Crystal  Theory  Adatom–Se bond length (shortest) at the most stable site [angstrom]  Perpendicular height over the clean surface's highest atom, in the most favorable site [angstrom]  Bader charge at the preferred adsorption site [e]  Adatom spin moment magnitude (Hirshfeld) at the preferred adsorption site [μB]
isolated Ti atom on a WSe₂ monolayer under 3% in-plane biaxial tensile strain  r2SCAN+rVV10  2.51  1.56  0.95  2.42